Formula & Space group & Case & Theory & Electron effective mass [m_e] \\
\hline
Bi$_3$GeSbTe$_7$ & P3m1, No. 156 & -2.25% equibiaxial strain in (0001), other strain components zero & rVV10 & 0.11 \\
ordered Cd$_{0.5}$Zn$_{0.5}$S & P3m1, No. 156 & - & LDA & 0.14 \\